Task: estimate the harmonic transition-state theory on RPBE//rev-vdW-DF2 result for the reaction Hf(NH2)CpCl* → Hf(NH2)(Cp)* + Cl* on Hf/N-terminated HfN(100).
Answer: log10 of the forward rate constant in s⁻¹ (200 °C) 7.2, log10 of the forward rate constant in s⁻¹ (300 °C) 8.1, log10 of the forward rate constant in s⁻¹ (400 °C) 8.8 and log10 of the backward rate constant in s⁻¹ (300 °C, per site at unit coverages) 7.1

Q: What does r²SCAN on HSE06 geometries give for a defect pair of titanium at the hafnium position and silicon at the hafnium position in baddeleyite-type hafnium dioxide (charge +1, spin 1/2, about C1 symmetry, nucleus: O with 3 Hf at 2.06 to 2.16 Å, 2.57 Å from the atom with the most spin) (remark: a lower, rearranged state exists; in a test radical the isotropic part was over 25% off the all-electron value)?
A: The isotropic ¹⁷O hyperfine coupling a is -5.47 MHz and the axial ¹⁷O hyperfine coupling b (A∥ = a + 2b) is -2.69 MHz.

Task: estimate the transition-state theory on HSE06-D3(BJ)//r²SCAN+rVV10 result for the reaction BH3(g) + Cl* → BH2* + HCl(g) (exchange with a surface group; the two bonds swap partners) at a surface Ge atom on Cl-covered Ge(111) (1.25 nm² cell) (remark: not checked against measurements).
Answer: log10 of the rate of crossing the barrier in s⁻¹ (from the gas at 1 Torr, per free site, 300 °C) -13.2, log10 of the rate of crossing the barrier in s⁻¹ (from the gas at 1 Torr, per free site, 400 °C) -10.9 and log10 of the rate of crossing the barrier in s⁻¹ (from the gas at 1 Torr, per free site, 500 °C) -9.2

Task: estimate the r2SCAN meta-GGA result for an O atom (bonded to 3 In; to 2 In and 1 Ga without the defect; 3.30 Å from the defect) at interstitial H (charge -1; as H on metal; nearest metals Zn at 1.6 Å, Ga at 1.7 Å, Zn at 3.0 Å, Ga at 3.2 Å and In at 3.3 Å) in amorphous InGaZnO4 (cooled at 3 K/ps) (remark: not checked against measurements; a learned potential made the glass; usually not the lowest form at this charge; without the cell's charged background, about 0.2 eV higher per unit of positive charge; with the core hole its sign may differ).
Answer: initial-state O 1s binding-energy shift (relative to its element's mean in the defect-free film) -0.37 eV and initial-state O 1s binding-energy shift (relative to the same atom without the defect) 0.02 eV

Task: estimate the r²SCAN on HSE06 geometries result for a substitutional beryllium atom in cubic C (carbon) [Fd-3m] (charge 0, spin 1, about Cs symmetry, nucleus: C with 4 C at 1.50 to 1.55 Å, 1.5 Å from the atom with the most spin, mean of 2 alike, the lower in isotropic coupling's size of 2 such) (remark: in a test radical the isotropic part was over 25% off the all-electron value).
Answer: isotropic ¹³C hyperfine coupling a -3.32 MHz and axial ¹³C hyperfine coupling b (A∥ = a + 2b) 1.62 MHz

Q: What does r²SCAN with a full core hole give for an O atom (neighbours Ga at 1.87 Å (which has 4 O), Ga at 1.88 Å (4 O), In at 2.15 Å (5 O); 1.97 Å from the defect) at an O vacancy (charge 0; the missing O was bonded to 3 In and 1 Ga; nearest metals In at 1.7 Å, In at 2.0 Å, Ga at 2.2 Å, In at 2.7 Å and Ga at 3.3 Å) in amorphous ternary oxide containing indium and gallium in a mole ratio of 2 to 1 (remark: such values missed their lab check; a learned potential made the glass; includes a lasting rearrangement of the glass)?
A: The shift of the onset of the O K-edge absorption (relative to the same atom without the defect) is 0.45 eV and the shift of the centroid of the O K-edge absorption (relative to the same atom without the defect) is 0.06 eV.

Task: estimate the r²SCAN ΔSCF result for an O atom (neighbours In at 2.08 Å (which has 5 O), In at 2.16 Å (6 O), In at 2.20 Å (4 O), In at 2.24 Å (5 O); 2.52 Å from the defect) at interstitial H (charge -1; as H on metal; nearest metals In at 1.9 Å, In at 2.0 Å, In at 2.9 Å, In at 3.3 Å and In at 3.4 Å) in amorphous In2O3 (remark: not checked against measurements; a learned potential made the glass; the structure isn't a minimum in HSE06; usually not the lowest form at this charge; without the cell's charged background, about 0.2 eV higher per unit of positive charge).
Answer: core-level O 1s binding-energy shift (relative to its element's mean in the defect-free film) 0.15 eV

Task: estimate the r²SCAN+rVV10 result for the reaction HfH2* + F* + SiH4(g) → HfH3* + SiH3F(g) at a top Hf atom (originally bonded to 6 F; already out on the surface, 6.3 Å from its lattice site) on F-terminated m-HfO2(-111) (18.3 F nm⁻²) (reconstructed surface, 1.31 nm² cell) (remark: not checked against measurements; includes a rearrangement of the surface; the surface has many rebuilt forms, and lower ones may exist; the surface is metastable, as it has a lower form).
Answer: reaction energy of the ligand's uptake 0.64 eV

Q: What does TASK on r²SCAN geometries give for InAlP2 in space group P-4m2 doped to 1.4×10²¹ cm⁻³ with C on the P sublattice (6.25% of sites) (ordered alloy, periodically repeated neutral dopants, lattice constants fixed at the undoped r2SCAN values, no SOC) (remark: not checked against measurements)?
A: The Fermi level below the valence band edge (undoped host with as many holes in jellium) is 0.303 eV.

Q: What does r2SCAN meta-GGA give for an O atom (bonded to 3 In and 1 Ga at 1.89 to 2.37 Å) in amorphous In-Ga-Zn oxide (In:Ga:Zn = 3:2:1) (defect-free, quenched sample 7) (remark: such values missed their lab check; a learned potential made the glass)?
A: The quadrupole coupling C_Q of ¹⁷O is 3.70 MHz and the field-gradient asymmetry η is 0.81.

Q: What does r2SCAN meta-GGA give for N-substituted t-phase Hf0.5Zr0.5O2 (space group P42/nmc), 3.12% of anion sites N, 1.56% of O sites vacant for charge compensation (epitaxially strained to the (111) plane of the polar phase at -2% biaxial strain, in its own lowest-energy orientation, single Hf16Zr16O61N2 SQS) (remark: the same calculation in r2SCAN+rVV10 missed its lab check; the tetragonal cell has distorted in this method)?
A: The energy relative to the polar Pca21 film is 3.6 meV per formula unit.

Task: estimate the optB88-vdW//rev-vdW-DF2 result for SiHI2 adsorbed on Ni-terminated δ-Ni2Si(100) (axes b < a < c) precovered with 22.9 Ni per nm² (simulation cell of 1.05 nm² in the surface plane) (remark: the same calculation in rev-vdW-DF2 missed its lab check on clean surfaces; an adsorbed state may be short-lived).
Answer: formation energy (against HI(g), SiH4(g) and H2(g)) -4.19 eV

Q: What does r²SCAN+rVV10 + transition-state theory with a kT/h prefactor give for a Ge dangling bond (backed by three Ge) near the interface of GeO2 on Ge(001) (0.9 Å into the Ge from interface 1, total charge 0, reaction: Ge• + HCl → Ge-Cl + H) (remark: one path at one site in one model; an end point may not be fully relaxed; may include a change elsewhere in the stack; not checked against measurements)?
A: The log10 of the zero-point-corrected forward rate per second (at 125 °C) is -3.4, the log10 of the zero-point-corrected forward rate per second (at 400 °C) is 3.5, the log10 of the zero-point-corrected reverse rate per second (at 125 °C) is 9.7 and the log10 of the zero-point-corrected reverse rate per second (at 400 °C) is 11.2.

Q: What does RPBE//rev-vdW-DF2 give for CH3 adsorbed on Si-terminated NiSi2(111) precovered with 5.2 CH3 per nm² (simulation cell of 1.15 nm² in the surface plane) (remark: the same calculation in rev-vdW-DF2 missed its lab check on clean surfaces)?
A: The adsorption energy (negative if bound) is -1.82 eV and the change in adsorption energy from the clean surface (positive if weaker) is 0.47 eV.

Task: estimate the HSE06 hybrid DFT result for cobalt at the gallium position in GaN (gallium(III) nitride) (charge +1, spin 5/2, about C3v symmetry, nucleus: N with 1 Co at 1.90 Å and 3 Ga at 1.99 Å, 1.9 Å from the atom with the most spin).
Answer: principal ¹⁴N hyperfine value (smallest in size) 5.79 MHz, principal ¹⁴N hyperfine value (middle in size) 5.79 MHz, principal ¹⁴N hyperfine value (largest in size) 11.1 MHz and core-polarization part of the isotropic ¹⁴N hyperfine coupling -3.76 MHz

Q: What does HSE06 on r²SCAN geometries give for an O atom (bonded to 2 Ga and 1 Zn; 1.97 Å from the defect) at an O vacancy holding two H (charge +2; as one H on metal and a hydroxyl; the missing O was bonded to 2 Ga and 1 Zn; nearest metals Ga at 1.9 Å, Ga at 2.2 Å, Zn at 2.6 Å, Ga at 3.0 Å and Ga at 3.6 Å) in amorphous indium gallium zinc oxide with an atomic ratio of In:Ga:Zn = 1:4:1 (remark: such values missed their lab check; a learned potential made the glass)?
A: The quadrupole coupling C_Q of ¹⁷O is 4.77 MHz.